Calculated properties

Calculations on ScZrH₃ (space group P4/nmm) with r2SCAN yield a largest atomic magnetic moment of 0.04 μ_B, a μ_0M of 0.05 T and a Fermi-level spin polarization magnitude of 25 %. With r2SCAN, we obtain for Li₃IrSn (space group R3m) a calculated energy gap of 0.0 eV. With r2SCAN+rVV10 with independent particles and r2SCAN+rVV10's gap, at long wavelengths, we obtain for CsK₂Cu₃As₂ (space group R3̄m) (gap: own, wavelength: 589, thickness: 500) an index of refraction n(λ → ∞) at the independent-particle level of 2.85 and a zero-frequency birefringence at the independent-particle level of 0.181. With a symmetry test for piezoelectricity, we obtain for BiMg₂VO₆ (space group Cmcm) a magnitude of the longitudinal piezoelectric coefficient d_33 along c of 0.0 pC/N, a maximum thickness-mode coupling k_t² for longitudinal bulk acoustic waves of 0.0 %, a largest d_33 over all crystal orientations of 0.0 pC/N, a largest e_33 over all crystal orientations of 0.00 C m⁻², a max. clamped-film piezoelectric constant e31,f of 0.00 C m⁻² and a piezoelectric voltage coefficient g_33 along the direction of its maximum of 0 mV m/N. Calculations on ordered SnSe₀.₅S₀.₅ (space group R3m) with r2SCAN yield a ΔE_f of -0.4 eV per atom. Calculations on BaI₄ (space group Cmcm) with r2SCAN+rVV10 yield an average volume per atom of 43 Å3/atom. Calculations on Ba₂CaBr₆ (space group P6̄2m) with HSE06 yield a calculated energy gap of 4.5 eV. With PBEsol, at 300 K with vibrations, we obtain for Mg₂Rh (space group I4/mmm) a PBEsol volume at 300 K including vibrational effects of 17.01 Å3/atom. Calculations on BaP₂O₅F₂ (space group C2) with LDA, of the electrons alone, at long wavelengths yield a n of 1.646 and a birefringence magnitude of 0.073. With r2SCAN+rVV10, we obtain for KNa₂NiSi₃ (space group Cmcm) an average volume per atom of 23 Å3/atom. With r2SCAN, of the electrons alone, at long wavelengths, we obtain for Cs₂HgO₂ (space group I4/mmm) a n of 1.760 and a birefringence magnitude of 0.233. Calculations on TlCrSe₂ (space group P3̄m1) with r2SCAN+rVV10 yield a ρ of 7.39 g/cm³, a decomposition energy (negative if stable) of -11 meV/atom, a cohesive energy of the solid of 3.60 eV per atom and an electronic density of states at the Fermi level N(E_F) of 0.05 per eV per atom. With r2SCAN+rVV10, we obtain for MgZrRhTl (space group F4̄3m) a min ω_opt(Γ) of 133 cm⁻¹ and a frequency of the highest optical mode at the Γ point (LO–TO splitting included) of 294 cm⁻¹. Calculations on Sc2Ge2O7 (space group Fd-3m) with r2SCAN yield a ΔE_f of -2.8 eV per atom. Calculations on Cs₂CaSnCl₆ (space group Fm3̄m) with r2SCAN+rVV10 yield a ρ of 3.25 g/cm³, a decomposition energy (negative if stable) of 30 meV/atom and a cohesive energy of the solid of 3.69 eV per atom. Calculations on Ta₂FeNiH₆ (space group Amm2) (element: H) with a learned potential, harmonic, on a structure that the potential relaxed and DFT didn't yield a lowest Γ-point optical phonon frequency from a machine-learned potential (negative if imaginary) of 84 cm⁻¹, a ML-potential frequency of the top Gamma-point phonon excluding the LO shift of 1613 cm⁻¹, a lowest phonon frequency at cell-doubling wavevectors from a machine-learning potential (negative if imaginary) of 47 cm⁻¹, a most negative phonon frequency (MLIP, 0 if no imaginary modes) of 0 cm⁻¹, a highest phonon frequency from a machine-learned interatomic potential of 1614 cm⁻¹ and a ⟨ω_ph⟩ (ML potential) of 726 cm⁻¹.